Formula & Symmetry & System & Theory & Length of the most stretched Ga–Se bond at 12.5% tensile strain [Å] & Length of the most stretched Ga–Se bond at 13.2% tensile strain [Å] & Length of the most stretched Ga–Se bond at 13.8% tensile strain [Å] & Length of the most stretched Ga–Se bond at 14.4% tensile strain [Å] & Length of the most stretched Ga–Se bond at 15% tensile strain [Å] \\
\hline
GaAs & F-43m & ordered alloy formed by replacing 1 out of every 8 As atoms with Se, neutral Ga8As7Se supercell, space group F-43m, uniaxial tension along [111], all other stress components relaxed & r2SCAN & 2.971 & 3.114 & 3.173 & 3.358 & 3.549 \\